1. 33R-SiC, ε_biax = -1.5% in the (0001) plane: HSE calculated smallest direct gap 4.121 eV [experiment: unstrained SiC (3C, F-43m): smallest direct gap = 6.0 eV (298 K)]
2. barium arsenide BaAs3 (space group C2/m), (001)-plane biaxial strain: +1.6%, cell clamped out of plane: HSE12s+SOC (remark: doubtful) calculated smallest direct gap 0.221 eV
3. SrTa2O6 (space group P4/mmm): HSE calculated smallest direct gap 4.170 eV [experiment: SrTa2O6 (orthorhombic, Pnma): band gap = 4.4 eV]
4. rutile MgF2 (space group P42/mnm), started as Pnnm: rMGGAC calculated smallest direct gap 8.529 eV [experiment: optical gap = 11.8 eV (single crystal, approximate one-photon absorption edge)]
5. HfMoSe2Te2 (space group P-3m1), at the lattice parameters of HfZrSe2Te2: HSE (remark: doubtful: the gap is so narrow that the bands may be crossed or inverted) calculated smallest direct gap 0.555 eV
6. zinc blende BeSe, ε_biax = +2.4% in the (111) plane: evGW0@r2SCAN calculated smallest direct gap 5.604 eV [experiment: unstrained BeSe (zincblende, F-43m): smallest direct gap = 5.5 eV (direct gap at zone centre)]
7. ordered Mg0.5Hg0.5S (space group R-3m): DD-RSH-CAM calculated smallest direct gap 3.448 eV
8. BiSeCl (space group P6_3mc), at the lattice parameters of BiSeBr: r2SCAN+D3(BJ) calculated smallest direct gap 1.770 eV
9. aluminum tantalum oxide AlTaO4 (space group I4_1md): DFT-LDA calculated smallest direct gap 2.538 eV
10. ordered Mo0.5W0.5O3 (space group P4/n): HSE calculated smallest direct gap 1.667 eV
11. potassium niobium oxide KNbO3 (space group P4mm), uniaxial strain ∥ [001]: -4.5%: DD-RSH-CAM calculated smallest direct gap 4.439 eV
12. magnesium mercury zinc telluride MgHgZn2Te4 (space group P3m1): TASK calculated smallest direct gap 1.539 eV
13. cesium lutetium gallium fluoride CsLuGaF7 (space group Amm2): HSE calculated smallest direct gap 6.984 eV
14. Be2SnGeP2As2 (space group C2): HSE calculated smallest direct gap 1.605 eV
15. ZnO (space group P3m1): HSE calculated smallest direct gap 2.457 eV [experiment: ZnO (P63mc): band gap = 3.37 eV (300 K)]
16. Tl2SCl4IBr (space group I4mm): DD-r2SCANH calculated smallest direct gap 3.099 eV